First-principles data

At the r2SCAN meta-GGA level, a (112̄0)-oriented surface of trigonal SrCu₂Se₂ [P3̄m1] (t_film = 10.3 Å) shows a surface formation energy of 0.44 J m⁻². According to PET-OMat-S (machine-learned potential), a (100)-oriented surface of orthorhombic mercuric selenide [Pmmn] (t_film = 6.5 Å) has a surface formation energy of 0.15 J m⁻².